Computed values

r²SCAN+rVV10 run on CoSn2 in I4/mcm, #140 finished: density of electronic states g(E) within roughly 0.2 eV on either side of the Fermi level = 0.453 states/eV per atom
r²SCAN+D3(BJ) run on Cu2SnTe3 in Imm2 finished: density of electronic states g(E) within roughly 0.2 eV on either side of the Fermi level = 0.085 states/eV per atom
PBEsol+D3 run on LiO3 in Imm2, #44 finished: density of electronic states g(E) within roughly 0.2 eV on either side of the Fermi level = 0.190 states/eV per atom, mean Fermi speed = 3.519 10⁵ m/s
DFT (PBEsol) run on RuCu2 in P-3m1, #164 finished: density of electronic states g(E) within roughly 0.2 eV on either side of the Fermi level = 0.852 states/eV per atom, mean Fermi speed = 4.302 10⁵ m/s